Simulation summary

Compound, Symmetry, System, experimental value, Functional, Theoretical bandgap [eV]
c-Zr3N4, I-43d, on the r2SCAN structure, "band gap 1.6 eV (cubic Th3P4 type, direct; spectroscopy combined with theory, soft X-ray spectroscopy)", HSE06 with spin-orbit coupling, 1.53